Calculations on Li₁₃Mn₄O₁₂P₇ [I4̄2m] with HSE06 yield a maximum local magnetic moment of 4.20 Bohr magnetons and an energy by which FM order is favored over the best competing order of -347 meV per magnetic atom.
With r²SCAN, we obtain for a C₂Hf₈N₃(101) slab [C2/m] a surface energy σ of 2.27 J m-2.
Calculations on Ca₄PbTe₅ [I4/m] with r²SCAN+rVV10 yield a magnetization M of 0.00 μB/atom.
With G0W0 from HSE06 with spin-orbit coupling, we obtain for As₂Ge₂Te₅ [P3̄m1] an E_inv (G0W0, negative for inverted bands) of 0.48 eV and a class margin from G₀W₀ quasiparticle energies of 0.48 eV.